{"compound": "zinc-blende ZnS", "space_group": "F4̄3m", "system": "Ag diffusing interstitially, path: the lowest for long-range travel, charge +1", "method": "HSE06", "remark": "an unconfirmed saddle; not checked against measurements", "migration energy barrier [eV]": 0.26}
{"compound": "VN (vanadium nitride)", "space_group": "P6̄m2", "system": "vacancy-mediated Cd diffusion, on N's site, paired with a vacancy of N", "method": "optB86b-vdW on r²SCAN geometries", "remark": "not checked against measurements; a structure wasn't relaxed in its final electronic state; an upper bound; activation energies built on it missed their lab check", "activation energy for migration within the (001) plane [eV]": 3.40, "upper bound on the barrier to 3D long-range migration, Em [eV]": 3.93, "energy of the highest solute–vacancy exchange transition state above the lowest-energy solute–vacancy pair [eV]": 1.68}
{"compound": "monoclinic zirconia", "system": "substitutional Ag impurity at the Zr site (Ag_Zr), charge +2, spin 1/2, about C1 symmetry, nucleus: Ag with 6 O at 1.96 to 2.10 Å, part of the defect, 2.87 Å from the atom with the most spin", "method": "PBEsol on HSE06 geometries", "remark": "a lower, rearranged state exists", "atomic spin population (Voronoi partitioning) [electrons]": -0.004}
{"compound": "gaseous W(CO)3(PH3)", "system": "name: tricarbonyl(phosphine)tungsten", "method": "CCSD(T)//ωB97X-D3(BJ)", "remark": "not checked against measurements", "first vertical ionization energy [eV]": 7.70, "adiabatic ionization energy [eV]": 7.53, "EA_vert [eV]": 1.41, "adiabatic electron affinity (AEA) [eV]": 1.56, "first VDE of the corresponding monoanion [eV]": 1.60}
{"compound": "hydroxylated Al₂O₃(0001) of the α phase, with 15.3 bridging OH groups per nm²", "system": "reaction O-Zr(NMe2)3* + H2O → O-Zr(NMe2)2(OH)* + HNMe2 (co-reactant's ligand exchange; following O-H* + Zr(NMe2)4 → O-Zr(NMe2)3* + HNMe2; the grafted Zr is bonded to one O and two OH of the surface), 1.37 nm² cell", "method": "r²SCAN+rVV10", "remark": "not checked against measurements", "adsorption energy E_ads of the reactant (negative = exothermic) [eV]": -0.73, "E(separated products) − E(separated reactants) [eV]": -0.49, "energy of the separated products relative to the separated reactants for the best site identified [eV]": -0.81, "energy of the adsorbed products relative to the separated reactants, prior to desorption [eV]": -0.84, "desorption energy E_des of the gaseous product [eV]": 0.35}
{"compound": "amorphous multicomponent oxide with In, Ga and Zn cations in a mole ratio of 10:1:1", "system": "H atom (neighbours In at 1.78 Å (which has 5 O); nearest O at 2.63 and 2.71 Å) at an O vacancy holding one H (charge -1; as H on metal; the missing O was bonded to 4 In; nearest metals In at 1.7 Å, In at 1.9 Å, In at 2.6 Å, In at 2.6 Å and In at 4.0 Å)", "method": "LAK on r²SCAN geometries", "remark": "such values missed their lab check, which had only other elements; a learned potential made the glass; it may ionize in a larger cell; metals trap two of the electrons, and in HSE06 such forms are almost never as stable as charge +1", "²H C_Q [MHz]": 0.052, "quadrupole asymmetry parameter η": 0.09}
{"compound": "amorphous multicomponent oxide with In, Ga and Zn cations in a mole ratio of 1:4:1", "system": "Zn atom (bonded to 5 O; 3.19 Å from the defect) at an O vacancy holding one H (charge +1; as H on metal; the missing O was bonded to 1 In, 2 Ga and 1 Zn; nearest metals Ga at 1.8 Å, In at 2.3 Å, Ga at 2.8 Å, Zn at 2.9 Å and Zn at 3.2 Å)", "method": "HSE06 on r²SCAN geometries", "remark": "such values missed their lab check; a learned potential made the glass", "⁶⁷Zn quadrupole coupling constant (C_Q) [MHz]": -17.0}
{"compound": "freestanding ZrO₂ membrane with (101) faces and 6 cation layers, derived from the tetragonal P42/nmc polymorph", "system": "indexed on a 3.6 × 3.6 × 5.2 Å cell, bare, doped with 1 Zn for Zr and 1 O vacancy per 45 Å² cell, dopants in the outermost cation layer", "method": "r²SCAN+rVV10", "remark": "not checked against measurements; the doped film is only metastable; the k-mesh can miss a band edge", "IP (surface near the dopants) [eV]": 6.53, "ionisation potential of the surface furthest from the dopants [eV]": 6.53, "electron affinity (EA) at the face closest to the dopants [eV]": 2.87, "electron affinity of the far surface [eV]": 2.87, "calculated electronic band gap (counting any surface states) [eV]": 3.66}
{"compound": "YAG (YAG)", "system": "substitutional Re impurity at the Al site (Re_Al), on the 16a site with 6 O neighbours at a mean 1.92 Å", "method": "HSE06", "lowest stable net charge [e]": -2}
{"compound": "amorphous InGaZnO₄ quenched at 3 K/ps", "system": "Zn atom (bonded to 4 O; 2.18 Å from the defect) at an O vacancy (charge 0; the missing O was bonded to 2 In and 2 Zn; nearest metals In at 1.9 Å, In at 1.9 Å, Zn at 2.2 Å, Zn at 2.3 Å and Ga at 3.4 Å)", "method": "HSE06 on r²SCAN geometries", "remark": "such values missed their lab check; a learned potential made the glass", "⁶⁷Zn quadrupole coupling constant (C_Q) [MHz]": -26.0}
{"compound": "SiH₃CH₃ at Si-terminated MoSi₂(112) (tetragonal polymorph) precovered by 1.8 C₆H₆ per nm²", "system": "1.65 nm² cell", "method": "r²SCAN+rVV10//rev-vdW-DF2", "remark": "the same calculation in rev-vdW-DF2 missed its lab check on clean surfaces", "binding energy to the surface (negative if bound) [eV]": -0.40}
{"compound": "initially bare W(110), after adsorbing 10.6 N per nm²", "system": "0.85 nm² cell", "method": "r²SCAN+rVV10", "remark": "a rebuilt layer, which a real surface needn't reach", "broken backbonds per supercell": 7}
{"compound": "silylated SiO₂ (α-cristobalite, (101) face) with 2.4 –OSi(CH₃)₃ and 2.4 residual OH per nm²", "system": "N atom (in a molecule with no bond to the surface; bonded to N and C) of intact adsorbed benzotriazole, coverage 0.61 per nm²", "method": "r²SCAN on r²SCAN+rVV10 geometries", "remark": "one of several forms of this termination", "ground-state Bader charge of N [e]": -0.59, "N Bader charge (core-hole state, incl. hole charge) [e]": -0.71, "screening electrons gained by the adsorbate with the core hole (Bader count, which overstates charge transfer)": 0.09}
{"compound": "gas-phase ion-pair formation e⁻ + W(CO)4(NCMe) → W(CO)4⁻ + MeCN⁺ + e⁻", "system": "NCMe: acetonitrile", "method": "PBE0-D3(BJ)//ωB97X-D3(BJ)", "remark": "not checked against measurements", "reaction threshold energy from thermochemistry at 0 K [eV]": 11.44}
{"compound": "clean AlN(101̄0)", "system": "etch step *AlCl + HCl(g) → *AlCl-Cl + H (on 1 N), where Cl is shared with Al (HCl splitting its H-Cl bond; once the site has reacted with 1 HCl), 0.93 nm² cell", "method": "rev-vdW-DF2//r²SCAN+rVV10", "remark": "not checked against measurements; a barrierless path may exist; a higher saddle may lie on the way; the molecule first splits at other atoms; the saddle covers only a later part of the step", "Ea from the start of the path [eV]": 0.26, "saddle-point energy relative to the separated-reactant asymptote [eV]": -2.74}
{"compound": "wurtzite GaN", "space_group": "P63mc", "system": "Mn on Ga's site next to interstitial Be, charge +2, spin 2, about Cs symmetry", "method": "DD-PBE0 on HSE06 geometries", "summed spin population Σρ(Be) [electrons]": 0.01, "summed spin population Σρ(Ga) [electrons]": 0.10, "summed spin population Σρ(Mn) [electrons]": 3.83, "summed spin population Σρ(N) [electrons]": 0.06}
{"compound": "gaseous CF3CF=CHF", "system": "name: (Z)-1,2,3,3,3-pentafluoropropene", "method": "G0W0@ωB97X-D3(BJ)//ωB97X-D3(BJ)", "vertical ionization energy from occupied level 1 (counted from the HOMO, degenerate levels as one) [eV]": 11.1, "vertical ionization energy from occupied level 2 (counted from the HOMO, degenerate levels as one) [eV]": 14.4, "vertical ionization energy from occupied level 3 (counted from the HOMO, degenerate levels as one) [eV]": 15.5, "vertical ionization energy from occupied level 4 (counted from the HOMO, degenerate levels as one) [eV]": 15.8, "vertical ionization energy from occupied level 5 (counted from the HOMO, degenerate levels as one) [eV]": 16.3, "vertical ionization energy from occupied level 6 (counted from the HOMO, degenerate levels as one) [eV]": 16.9}
{"compound": "the aqueous cleavage of the Si-O bond of Si(OSiH3)2F-OSiH3 (a cluster model of SiO2) by NH2OH (by its O)", "system": "3 further explicit waters, etchant at 1 mol/L, associative path", "method": "r²SCAN-D4/SMD//B3LYP-D4", "remark": "this method missed its lab check", "ΔG‡(25 °C, largest rise from reactants or any earlier minimum) [kJ mol⁻¹]": 71.1, "log10 of the per-bond transition state theory rate in s⁻¹ at 25 °C in 1 M etchant": 0.3}
{"compound": "product-side complex on the gas-phase silylation pathway from IrCl₃ + SiH₂Cl₂ to Ir(SiHCl₂)Cl₂ + HCl", "system": "triplet", "method": "PBE0-D3(BJ)//ωB97X-D3(BJ)", "remark": "not checked against measurements; strong spin-orbit coupling is left out", "enthalpy relative to the separated reactants at 298 K [kJ mol⁻¹]": -119.8}
{"compound": "gas-phase dissociative ionization e⁻ + Mg(EtCp)(OH) → Mg(OH) + EtCp⁺ + 2 e⁻", "method": "B2GP-PLYP-D3(BJ)//ωB97X-D3(BJ)", "remark": "not checked against measurements; a ground state's spin is unsure", "reaction threshold energy from thermochemistry at 0 K [eV]": 11.26}
{"compound": "CO₂ on the bare In₀.₅Ga₀.₅As(110) surface", "system": "coverage 0.69 per nm², intact", "method": "ωB97M-V//r²SCAN+rVV10", "remark": "the same calculation in r2SCAN+rVV10 missed its lab check; the alloy is an ordered stand-in", "ΔE_ads (negative means binding) [eV]": -0.39}
{"compound": "atomic indium at the coherent boundary between (111)-oriented Cu and two-layer h-BN", "system": "one solute atom per 0.66 nm², matched at 1:1 surface cells, rotated by 0°, BN strained by 0.7% and 0.7%", "method": "rev-vdW-DF2", "remark": "the same calculation in r2SCAN missed its lab check; an idealized interface, with no sites tried inside the BN; includes a transfer of charge that parted faces wouldn't have", "Rice-Wang strengthening energy per solute atom (positive = strengthening, negative = embrittling), solute remaining on the BN surface [eV]": 2.39}
{"compound": "a-SiOₓ (x = 1.75, Si₄₀O₇₀ model)", "system": "reaction Si-O + H2 → Si-H + H-O of one molecule with one Si-O bond, at one 1.65 Å bond picked for a low transition state, with the attacked Si bonded to 3 O and 1 Si, and the leaving O to 2 Si at an angle of 135° to the bond", "method": "r²SCAN+rVV10", "remark": "this method missed its lab check on reaction energies; the glass is a bond-switching model", "reaction energy ΔE referenced to the isolated molecule and the bare glass, negative if favorable [eV]": 0.61}
{"compound": "substitutional gallium (Ga_Al) near the interface in an amorphous Al₂O₃-on-InGa₃Zn₂O₈ stack, both layers amorphous", "system": "4.8 Å into the amorphous Al2O3 from interface 2, at a site bonded to 5 O, Fermi level at the VBM of amorphous InGa3Zn2O8, against α-Ga and fcc Al", "method": "HISS", "remark": "one site in one model; a hybrid's energy for a metal is a doubtful reference; not checked against measurements", "formation energy, charge state 0 [eV]": 2.96}